DFT results

PBE+D3(BJ) gives low quartz (silicon(IV) oxide) (biaxially strained by -0.5% in the (0001) plane) (remark: doubtful) a hole mass (harmonic mean over directions) of 3.272 m_e. mBJ gives La2Lu2N3F3 (Pm, no. 6) (biaxially strained by +2% in the (001) plane) (remark: doubtful) a hole mass (harmonic mean over directions) of 1.365 m_e. LDA predicts that Ba2TiSnO6 (P4/mmm) (+1% biaxial strain in the (001) plane) (remark: doubtful) has a hole mass (harmonic mean over directions) of 1.151 m_e. PBEsol gives Ruddlesden-Popper Sr2SnO4 (I4/mmm) (+2.4% biaxial strain in the (100) plane, other dimensions held) a hole mass (harmonic mean over directions) of 1.355 m_e and a mean in-plane stress, positive in tension of 6.492 GPa. non-SCC DFTB+LJ (tight binding) gives h-boron nitride (+3% [0001] uniaxial strain) (remark: doubtful) a hole mass (harmonic mean over directions) of 0.945 m_e. LDA predicts that ordered Sc0.5In0.5N (C2/m, no. 12) has a hole mass (harmonic mean over directions) of 0.713 m_e. PBE+D3(BJ) gives ordered MoS0.5Se1.5 (P-6m2, no. 187) (+1.5% equibiaxial strain in (0001), other strain components zero) a hole mass (harmonic mean over directions) of 0.987 m_e, an energy relative to the unstrained cell of 6.036 meV/atom and a mean in-plane stress, positive in tension of 3.424 GPa. LDA gives ordered Mg0.5Zn0.5F2 (Cmmm, no. 65) (remark: doubtful) a hole mass (harmonic mean over directions) of 2.046 m_e. PBE predicts that ordered Mg0.8Zn0.2O (R-3m, no. 166) (biaxially strained by +3% in the (10-10) plane) has a hole mass (harmonic mean over directions) of 1.218 m_e, an energy relative to the unstrained cell of 16.52 meV/atom and a mean in-plane stress, positive in tension of 8.450 GPa. PBE predicts that YGaAl6N8 (C2/m, no. 12) has a hole mass (harmonic mean over directions) of 0.516 m_e. PBEsol gives ilmenite-type manganese metagermanate (+2% [0001] uniaxial strain) (remark: doubtful) a hole mass (harmonic mean over directions) of 2.429 m_e. LDA gives ordered Sn0.5Ge0.5O (P4mm, no. 99) a hole mass (harmonic mean over directions) of 1.339 m_e. GLLB-SC predicts that BiAlO3 (R3m, no. 160) (biaxially strained by +0.5% in the (0001) plane) (remark: doubtful) has a hole mass (harmonic mean over directions) of 1.485 m_e. PBEsol predicts that ordered CdS0.1Se0.8Te0.1 (Cm, no. 8) (remark: doubtful: the gap is so narrow that the bands may be inverted) has a hole mass (harmonic mean over directions) of 0.141 m_e. PBEsol gives ordered Sn1.5Ge1.5N4 (R3, no. 146) (remark: doubtful) a hole mass (harmonic mean over directions) of 1.644 m_e. PBEsol predicts that KLaHfZrO6 (F-43m) (remark: doubtful) has a hole mass (harmonic mean over directions) of 1.343 m_e.